Computed values

## B in place of one Mo atom in the top plane of the Mo(111) surface
r2SCAN+rVV10 on rescaled rev-vdW-DF2 geometries results
remark: the same calculation in rev-vdW-DF2 missed its lab check on pure metals
substitution energy (B taken from gaseous BH3 minus 3/2 H2, Mo returned to solid Mo): -1.27 eV
segregation energy (from the like site 5.2 Å deep, negative if this site is favored): -2.68 eV

## single chlorine atom substituted into the tungsten lattice 4.4 Å beneath the (110) face
rev-vdW-DF2 results
remark: this method missed its lab check on pure metals
substitution energy (Cl taken from gaseous HCl minus ½ H2, W returned to solid W): 4.71 eV

## one In atom replacing one Al atom 2.8 Å under the Al-terminated (100) face of RuAl
RPBE on rescaled rev-vdW-DF2 geometries results
remark: the same calculation in rev-vdW-DF2 missed its lab check on pure metals
substitution energy (In taken from gaseous InH3 minus 3/2 H2, Al returned to solid Al): 0.34 eV
segregation energy (from the like site 5.8 Å deep, negative if this site is favored): -0.10 eV

## Ru in place of one Si atom 0.5 Å below the Si-terminated tetragonal WSi2(112) surface
RPBE on rescaled rev-vdW-DF2 geometries results
remark: the same calculation in rev-vdW-DF2 missed its lab check on pure metals
substitution energy (Ru taken from solid Ru, Si returned to solid Si): 0.39 eV
segregation energy (from the like site 4.4 Å deep, negative if this site is favored): -1.89 eV

## Pt in place of one Si atom in the top plane of the Si-terminated tetragonal MoSi2(112) surface
RPBE on rescaled rev-vdW-DF2 geometries results
remark: the same calculation in rev-vdW-DF2 missed its lab check on pure metals
substitution energy (Pt taken from solid Pt, Si returned to solid Si): 0.29 eV
segregation energy (from the like site 4.4 Å deep, negative if this site is favored): -1.82 eV

## one Ru atom replacing one Si atom 4.6 Å under the Si-terminated (111) face of NiSi2, ruthenium relaxes away from the ideal site
r2SCAN+rVV10 on rescaled rev-vdW-DF2 geometries results
remark: the same calculation in rev-vdW-DF2 missed its lab check on pure metals
substitution energy (Ru taken from solid Ru, Si returned to solid Si): 0.27 eV

## Pt in place of one Cu atom 1.8 Å below the Cu(100) surface
BEEF-vdW on rescaled rev-vdW-DF2 geometries results
remark: the same calculation in rev-vdW-DF2 missed its lab check on pure metals
substitution energy (Pt taken from solid Pt, Cu returned to solid Cu): -0.51 eV
segregation energy (from the like site 5.4 Å deep, negative if this site is favored): 0.08 eV

## I substituting for one Si atom at a depth of 3.0 Å in Co/Si-terminated CoSi(100)
r2SCAN+rVV10 on rescaled rev-vdW-DF2 geometries results
remark: the same calculation in rev-vdW-DF2 missed its lab check on pure metals; the slab may have a lower magnetic state; the clean slab may be magnetic
substitution energy (I taken from gaseous HI minus ½ H2, Si returned to solid Si): 5.53 eV

## Sn in place of one Si atom in the top plane of the Si-terminated Mo3Si(110) surface
rev-vdW-DF2 results
remark: this method missed its lab check on pure metals
substitution energy (Sn taken from solid α-Sn, Si returned to solid Si): 0.11 eV
segregation energy (from the like site 3.2 Å deep, negative if this site is favored): -1.58 eV

## single Pt-for-Ni substitution 0.3 Å under the mixed Ni–Si termination of NiSi(111), axes chosen so that b < a < c
RPBE on rescaled rev-vdW-DF2 geometries results
remark: the same calculation in rev-vdW-DF2 missed its lab check on pure metals
substitution energy (Pt taken from solid Pt, Ni returned to ferromagnetic solid Ni): -0.77 eV
segregation energy (from the like site 4.0 Å deep, negative if this site is favored): -0.50 eV

## single fluorine atom substituted into the rhodium lattice 4.3 Å beneath the (111) face
rev-vdW-DF2 results
remark: this method missed its lab check on pure metals
substitution energy (F taken from gaseous HF minus ½ H2, Rh returned to solid Rh): 3.85 eV

## Ni-terminated δ-Ni2Si(100) with Pt substituted for one Ni atom 3.8 Å below the surface, axes chosen so that b < a < c
r2SCAN+rVV10 on rescaled rev-vdW-DF2 geometries results
remark: the same calculation in rev-vdW-DF2 missed its lab check on pure metals; the clean slab may be magnetic
substitution energy (Pt taken from solid Pt, Ni returned to ferromagnetic solid Ni): 0.05 eV

## Ge in place of one Al atom 4.7 Å below the Al(111) surface
RPBE on rescaled rev-vdW-DF2 geometries results
remark: the same calculation in rev-vdW-DF2 missed its lab check on pure metals
substitution energy (Ge taken from solid Ge, Al returned to solid Al): 0.44 eV

## germanium replacing one aluminum atom in the outermost layer of the (110) surface of IrAl terminated by aluminum and iridium
BEEF-vdW on rescaled rev-vdW-DF2 geometries results
remark: the same calculation in rev-vdW-DF2 missed its lab check on pure metals
substitution energy (Ge taken from solid Ge, Al returned to solid Al): 0.59 eV
segregation energy (from the like site 4.4 Å deep, negative if this site is favored): -1.56 eV

## Sb substituting for one Co atom at a depth of 2.1 Å in Al/Co-terminated CoAl(110)
rev-vdW-DF2 results
remark: this method missed its lab check on pure metals; metastable, as a structure with a displaced host atom lies over 1 eV lower
substitution energy (Sb taken from gaseous SbH3 minus 3/2 H2, Co returned to ferromagnetic solid Co): 1.62 eV
segregation energy (from the like site 4.1 Å deep, negative if this site is favored): -1.47 eV

## substitutional Ru at a top-layer Al site of the Al-terminated Al3Ti(110) surface
RPBE on rescaled rev-vdW-DF2 geometries results
remark: the same calculation in rev-vdW-DF2 missed its lab check on pure metals
substitution energy (Ru taken from solid Ru, Al returned to solid Al): 0.57 eV
segregation energy (from the like site 5.4 Å deep, negative if this site is favored): 0.30 eV

## Br in place of one Ru atom 2.3 Å below the Ru(10-11) surface
r2SCAN+rVV10 on rescaled rev-vdW-DF2 geometries results
remark: the same calculation in rev-vdW-DF2 missed its lab check on pure metals; metastable, as the impurity lies over 1 eV lower away from the site
substitution energy (Br taken from gaseous HBr minus ½ H2, Ru returned to solid Ru): 4.75 eV
segregation energy (from the like site 4.4 Å deep, negative if this site is favored): 0.21 eV

## H substituting for one Sc atom at a depth of 4.9 Å in Al/Sc-terminated Al3Sc(111), H sits at the side of the vacancy, whose formation is included
r2SCAN+rVV10 on rescaled rev-vdW-DF2 geometries results
remark: the same calculation in rev-vdW-DF2 missed its lab check on pure metals
substitution energy (H taken from gaseous ½ H2, Sc returned to solid Sc): 3.11 eV

## B in place of one Al atom in the top plane of the Al-terminated γ-TiAl(110) surface, indices of the four-atom cell
r2SCAN+rVV10 on rescaled rev-vdW-DF2 geometries results
remark: the same calculation in rev-vdW-DF2 missed its lab check on pure metals; the slab may have a lower magnetic state
substitution energy (B taken from gaseous BH3 minus 3/2 H2, Al returned to solid Al): 0.05 eV
segregation energy (from the like site 5.5 Å deep, negative if this site is favored): -0.64 eV

## single bromine atom substituted into the niobium lattice 2.2 Å beneath the (110) face
r2SCAN+rVV10 on rescaled rev-vdW-DF2 geometries results
remark: the same calculation in rev-vdW-DF2 missed its lab check on pure metals
substitution energy (Br taken from gaseous HBr minus ½ H2, Nb returned to solid Nb): 2.13 eV
segregation energy (from the like site 4.6 Å deep, negative if this site is favored): 0.56 eV

## Hf in place of one Ir atom 4.4 Å below the Ir(111) surface
BEEF-vdW on rescaled rev-vdW-DF2 geometries results
remark: the same calculation in rev-vdW-DF2 missed its lab check on pure metals
substitution energy (Hf taken from solid Hf, Ir returned to solid Ir): -2.44 eV

## Si in place of one Ti atom 1.8 Å below the Si-terminated C54-TiSi2(111) surface, off-site relaxation of Si, indices for a cell with a < b < c
r2SCAN+rVV10 on rescaled rev-vdW-DF2 geometries results
remark: the same calculation in rev-vdW-DF2 missed its lab check on pure metals; the clean surface is partly reconstructed
substitution energy (Si taken from solid Si, Ti returned to solid Ti): 3.87 eV
segregation energy (from the like site 4.7 Å deep, negative if this site is favored): -0.58 eV

## I substituting for one Ti atom at a depth of 5.1 Å in Si/Ti-terminated Ti5Si3(0001), iodine relaxes away from the ideal site
BEEF-vdW on rescaled rev-vdW-DF2 geometries results
remark: the same calculation in rev-vdW-DF2 missed its lab check on pure metals; a whole plane shifted sideways, so it may depend on the slab's size
substitution energy (I taken from gaseous HI minus ½ H2, Ti returned to solid Ti): 3.84 eV

## substitutional Br at the Ru site 4.2 Å below the Ru/Si-terminated (110) surface of CsCl-type RuSi
r2SCAN+rVV10 on rescaled rev-vdW-DF2 geometries results
remark: the same calculation in rev-vdW-DF2 missed its lab check on pure metals
substitution energy (Br taken from gaseous HBr minus ½ H2, Ru returned to solid Ru): 7.73 eV

## Cl in place of one Ir atom 3.5 Å below the Si-terminated IrSi(011) surface, axes b < a < c, Cl relaxes off the site
rev-vdW-DF2 results
remark: this method missed its lab check on pure metals; a whole plane shifted sideways, so it may depend on the slab's size
substitution energy (Cl taken from gaseous HCl minus ½ H2, Ir returned to solid Ir): 3.37 eV

## B substituting for one Ni atom at a depth of 4.2 Å in Al/Ni-terminated NiAl(110)
BEEF-vdW on rescaled rev-vdW-DF2 geometries results
remark: the same calculation in rev-vdW-DF2 missed its lab check on pure metals
substitution energy (B taken from gaseous BH3 minus 3/2 H2, Ni returned to ferromagnetic solid Ni): 1.92 eV

## In in place of one Si atom 1.9 Å below the Si-terminated NbSi2(10-12) surface
r2SCAN+rVV10 on rescaled rev-vdW-DF2 geometries results
remark: the same calculation in rev-vdW-DF2 missed its lab check on pure metals; not fully relaxed
substitution energy (In taken from gaseous InH3 minus 3/2 H2, Si returned to solid Si): 0.03 eV
segregation energy (from the like site 4.1 Å deep, negative if this site is favored): 0.23 eV

## Ru in place of one Si atom 2.6 Å below the Si-terminated MnP-type RhSi(011) surface, axes b < a < c
rev-vdW-DF2 results
remark: this method missed its lab check on pure metals
substitution energy (Ru taken from solid Ru, Si returned to solid Si): 3.78 eV
segregation energy (from the like site 4.2 Å deep, negative if this site is favored): -0.18 eV

## Ni in place of one Si atom 4.5 Å below the Si-terminated CoSi2(111) surface
r2SCAN+rVV10 on rescaled rev-vdW-DF2 geometries results
remark: the same calculation in rev-vdW-DF2 missed its lab check on pure metals; the thin clean slab is slightly more stable with its upper planes slid
substitution energy (Ni taken from ferromagnetic solid Ni, Si returned to solid Si): 0.89 eV
segregation energy (from the like site 6.1 Å deep, negative if this site is favored): -0.01 eV

## single Cl-for-Si substitution 0.4 Å under the terminating Sc plane of ScSi(010), axes c < a < b, Cl relaxes off the site
BEEF-vdW on rescaled rev-vdW-DF2 geometries results
remark: the same calculation in rev-vdW-DF2 missed its lab check on pure metals
substitution energy (Cl taken from gaseous HCl minus ½ H2, Si returned to solid Si): -1.10 eV

## Sb substituting for one Rh atom at a depth of 2.3 Å in Al/Rh-terminated RhAl(110)
rev-vdW-DF2 results
remark: this method missed its lab check on pure metals; metastable, as a structure with a displaced host atom lies over 1 eV lower
substitution energy (Sb taken from gaseous SbH3 minus 3/2 H2, Rh returned to solid Rh): 2.32 eV
segregation energy (from the like site 4.3 Å deep, negative if this site is favored): -1.22 eV

## In in place of one Ni atom in the top plane of the ferromagnetic Ni(111) surface
RPBE on rescaled rev-vdW-DF2 geometries results
remark: the same calculation in rev-vdW-DF2 missed its lab check on pure metals
substitution energy (In taken from gaseous InH3 minus 3/2 H2, Ni returned to ferromagnetic solid Ni): -2.76 eV
segregation energy (from the like site 4.0 Å deep, negative if this site is favored): -1.48 eV